Calculated properties

According to r2SCAN+rVV10, thallium mercury sulfide (Tl₂HgS₄) (space group I4̄, #82) has a formation enthalpy of -0.19 eV atom⁻¹.

At the r2SCAN+U level, Cu₅FeSc₂Ga₃AlO₁₃ (space group P3m1, #156) shows a volume of 11.4 Å³/atom.

At the r2SCAN+U level, lutetium nickel oxide (Lu₂NiO₄) (space group P2₁/c, #14) shows a volume of 11.8 Å³/atom.

At the r2SCAN+U+rVV10 level, copper molybdenum oxide (CuMoO₃) (space group R3̄m, #166) shows a G of 24 GPa and an E-modulus of 55 GPa.

According to r2SCAN, the (112̄1) facet of intermetallic YFe₃Co₂ (space group P6/mmm, #191) has a WF of 3.88 eV.

According to r2SCAN, gadolinium oxide (GdO₂) (space group C2/m, #12) has a net magnetization of 0.00 μB/atom.

At the r2SCAN level, gallium hafnium nitride (GaHfN₂) (space group C2/m, #12) shows a volume of 12.8 Å³/atom.

According to r2SCAN+DMFT at 600 K with a fixed double counting, paramagnetic, intermetallic Y₄Co₅Ru (space group C2, #5) (double counting: fixed, bands: r2scan, kelvin: 600) has a paramagnetic DMFT band gap of 0.0 eV, a largest long-time local moment (z component, paramagnetic DMFT) of 0.56 μB and a maximum root-mean-square z component of the instantaneous local moment in DMFT of 1.52 μB.